DFT results

Na$_{6}$LiSc$_{14}$As$_{7}$S$_{14}$ [R$\bar{3}$, no. 148], start: r²SCAN, carriers: electrons by G0W0 from r²SCAN, with spin-orbit coupling where it matters, at 300 K => electron DOS effective mass (G0W0) 1.74 m0
KNbSe2 [P63/mmc] by G0W0 from r²SCAN, with spin-orbit coupling where it matters, at 300 K => electron DOS effective mass (G0W0) 3.36 m0